freestanding Hf0.5Zr0.5O2 membrane with (001) faces and 6 cation layers, derived from the tetragonal P42/nmc polymorph, indexed on a 3.6 × 3.6 × 5.2 Å cell, Hf and Zr in alternate planes, at -1.5% biaxial strain, bare | LDA on r2SCAN+rVV10 geometries (remark: not checked against measurements; it may have no barrier to the lower form; only metastable) | surface energy (mean of both faces, relative to the equally strained crystal) 1.69 J/m2 | energy difference ΔE relative to the undeformed monoclinic (P21/c) bulk crystal 519.6 meV per cation | magnitude of the vacuum potential step across the slab 0.00 eV